Calculated properties

the reactant complex of the gas-phase reaction Hf(CH3O)3Cp + SiH3OH → Hf(OSiH3)(CH3O)2Cp + CH3OH, singlet; second reactant: a molecular model of a lone silanol, in its smallest model; surface modeled: silica; PBE0-D3(BJ)//ωB97X-D3(BJ) (remark: not checked against measurements); enthalpy change from the free reactants at 298 K -46.7 kJ/mol
product adduct in the gas-phase ligand-exchange reaction of NbF₅ with TiCl₄ to give NbClF₄ and TiCl₃F, singlet state; PW6B95-D3(BJ)//ωB97X-D3(BJ) (remark: not checked against measurements); enthalpy change from the free reactants at 298 K -43.6 kJ/mol
reactant complex of the gas-phase oxygen transfer Co(CO)2(NO) + N2O → CoO(CO)2(NO) + N2, singlet state; r²SCAN-D4//ωB97X-D3(BJ) (remark: not checked against measurements; spin-contaminated); enthalpy change from the free reactants at 298 K -65.5 kJ/mol
the product complex of the gas-phase protolysis Rh(C2H4)2Cp + HI → Rh(C2H4)2I + CpH, singlet; r²SCAN-D4//ωB97X-D3(BJ) (remark: not checked against measurements); enthalpy change from the free reactants at 298 K -30.7 kJ/mol
product adduct in the gas-phase ligand-exchange reaction of MoF₆ with Zn(C₂H₅)₂ to give Mo(C₂H₅)F₅ and Zn(C₂H₅)F, singlet state; ωB97M-V//ωB97X-D3(BJ) (remark: not checked against measurements); enthalpy change from the free reactants at 298 K -122.6 kJ/mol
product adduct in the gas-phase ligand-exchange reaction of TiI₄ with AlCl₃ to give TiClI₃ and AlCl₂I, singlet state; r²SCAN-D4//ωB97X-D3(BJ) (remark: not checked against measurements); enthalpy change from the free reactants at 298 K -47.3 kJ/mol
product complex for the gas-phase silylation reaction Rh(CH₂CHCH₂)₃ + Si₂H₆ → Rh(CH₂CHCH₂)₂(SiH₃) + SiH₃CH₂CHCH₂, singlet state; ωB97M-V//ωB97X-D3(BJ) (remark: not checked against measurements); enthalpy change from the free reactants at 298 K -79.9 kJ/mol
entrance complex for the RhCl₂ + CH₃Cl abstraction channel of the gas-phase RhCl₃ + CH₃ reaction, multiplicity = 2; PBE0-D3(BJ)//ωB97X-D3(BJ) (remark: not checked against measurements; a ground state's spin is unsure); enthalpy change from the free reactants at 298 K -220.2 kJ/mol